Calculated properties

## Ge$_3$C (C2/m, monoclinic)
PBEsol results
crystal density: 5.779 g/cm^3
average nearest-neighbor distance: 2.010 Å
a-axis lattice constant: 12.60 Å
unit-cell parameter b: 3.003 Å
unit cell dimension c: 7.324 Å
interaxial angle β in the conventional cell: 107.6 deg

## ordered SnSe$_{0.75}$S$_{0.25}$ (Pm-3m, cubic)
PBE results
crystal density: 5.704 g/cm^3
average nearest-neighbor distance: 3.003 Å
a-axis lattice constant: 6.005 Å
average Sn-site bond length (6 nearest neighbors): 3.003 Å